DFT results

polar orthorhombic (Pca21) HfO2 with Fe on 18.8% of the cation sites and compensating vacancies on 4.69% of the O sites, stress-free, one quasi-random Hf26Fe6O61 cell, single domain, axis 1 the long one and 3 along the polarization as counted from fluorite
functional: r2SCAN meta-GGA
remark: not checked against measurements
C11: 272 GPa
C22: 352 GPa
C33: 355 GPa
C23: 110 GPa
C13: 73 GPa
C12: 100 GPa

bare Cu(111), Cl atom (bonded to Hf) of intact adsorbed HfCl4, coverage 1.14 per nm²
functional: RPBE ΔSCF on r2SCAN+rVV10 geometries
remark: not checked against measurements
ΔBE(Cl 2p3/2) vs. Cl bonded to Hf in HfCl4(g) (adsorbate-free surface work function Φ added): -2.90 eV

AgO [P4_2/mmc], after r2SCAN structural relaxation
functional: r2SCAN meta-GGA
a-axis ρ₀λ figure of merit in the constant-mean-free-path approximation: 22.0 ×10⁻¹⁶ Ω m²
ρ₀λ product along c (constant mean free path approximation): 12.6 ×10⁻¹⁶ Ω m²
ρλ (constant λ, from direction-averaged σ): 17.6 ×10⁻¹⁶ Ω m²

gas-phase dissociative electron attachment e⁻ + SeH(SMe) → SeH + SMe⁻
functional: ωB97M-V//ωB97X-D3(BJ)
remark: not checked against measurements
thermodynamic energy threshold E_thr at 0 K: 0.50 eV

free-standing (010) slab of polar orthorhombic (Pca21) Hf0.5Zr0.5O2 with 6 cation layers, polar axis along c, alternating Hf and Zr planes, 1 HF adsorbed per 27 Å² surface cell on each side
functional: one-shot HSE06 on r2SCAN+rVV10 orbitals and geometries
remark: not checked against measurements; sensitive to the arrangement of H; the k-mesh can miss a band edge
ionization energy averaged over both surfaces: 9.00 eV
χ (mean of both faces): 3.27 eV
calculated Eg (counting any surface states): 5.73 eV

OH-terminated amorphous SiO2 (4.1 OH nm⁻²), reaction O-H* + HfCp(NMe2)3 → O-Hf(C5H5)(NMe2)2* + HNMe2 (HfCp(NMe2)3 = (cyclopentadienyl)tris(dimethylamido)hafnium) at a full inhibitor layer of trimethoxy(phenyl)silane (bound by SiPh(OMe)3 + H* → SiC8H11O2* + CH4O; 2.1 per nm²), less one molecule per cell,, 1.45 nm² periodic slab model
functional: ωB97M-V//r2SCAN+rVV10
remark: not checked against measurements; one patch of a glass that a learned potential made; the reference layer relaxed to a lower form; the slab has a lower form
ΔE‡ relative to the separated reactants: -0.96 eV
surface reaction barrier starting from the adsorbed state: 0.24 eV
inhibitor-induced shift in transition-state energy (inhibited minus uninhibited surface, each at its best site): 0.75 eV
reaction energy with the products still adsorbed, referenced to the separated reactants: -2.01 eV
net reaction energy with reactants and products at infinite separation: -1.63 eV

Al3V [I4/mmm], vanadium self-interstitial, Strukturbericht D0_22
functional: r2SCAN meta-GGA
remark: not checked against measurements; uses lower magnetic states in which it wasn't relaxed
effective defect formation energy in the stoichiometric compound at 300 °C: 5.29 eV

Ru(CO)4 adsorbed on Ru(0001) precovered with 3.9 H per nm², 1.02 nm² cell
functional: rev-vdW-DF2
remark: a ligand is bound by another atom than usual; an adsorbed state may be short-lived; the search may have missed a lower arrangement of the layer
d_min(Ru_ads-Ru_surf): 2.63 Å
nearest surface Ru distance from adsorbate C: 2.09 Å
nearest surface Ru distance from adsorbate O: 2.20 Å
length of the longest Ru-C bond within the adsorbed species: 2.01 Å
length of the longest C-O bond within the adsorbed species: 1.25 Å
d(Ru–O) in the adsorbate: 2.32 Å

amorphous In-Ga-Zn oxide (In:Ga:Zn = 1:4:1), O atom (of a hydroxyl; neighbours In at 2.16 Å (which has 6 O), In at 2.45 Å (6 O); H at 0.970 Å; 0.97 Å from the defect) at interstitial H (charge +1; as a hydroxyl; nearest metals In at 2.5 Å, In at 2.7 Å, Ga at 3.0 Å, In at 3.2 Å and In at 3.3 Å)
functional: r2SCAN meta-GGA
remark: such values missed their lab check; a learned potential made the glass; the sign means little, as η is near 1
C_Q(¹⁷O): 6.65 MHz
asymmetry ηQ of the quadrupole coupling tensor: 0.91

the gas-phase dissociative electron attachment e⁻ + FeCp(CO)2 → Fe(CO)2 + Cp⁻
functional: r2SCAN-D4//ωB97X-D3(BJ)
remark: not checked against measurements
thermodynamic energy threshold E_thr at 0 K: 2.77 eV

Si_db (back-bonded to two Si and one Ge) in the vicinity of the interface of a nitrided SiO2 film on Si0.75Ge0.25(110) pseudomorphic to Si, 0.9 Å into the Si0.75Ge0.25 from interface 2, total charge 0, reaction: Si• + H2 → Si-H + H
functional: r2SCAN+rVV10
remark: one path at one site in one model; the released atom ends up bonded, not free; the same calculation in HSE06 missed its lab check
ΔE‡ (forward): 0.91 eV
reverse energy barrier: 0.57 eV
energy change of the reaction (products minus reactants): 0.34 eV

c-In2O3, complex formed by a zirconium substitutional on indium and an oxygen self-interstitial, In site (6 × O, 2.13–2.23 Å), q = +1
functional: r2SCAN meta-GGA
Bader charge of one O atom 1.0 Å from the defect center: -0.68 e
Bader charge of one O atom 1.5 Å from the defect center: -0.73 e
Bader charge of one O atom 2.1 Å from the defect center: -1.31 e
mean Bader charge on 2 O atoms at 2.3 Å from the defect centre: -1.31 e
Bader charge of one O atom 2.9 Å from the defect center: -1.31 e
Bader charge of one In atom 3.0 Å from the defect center: 1.94 e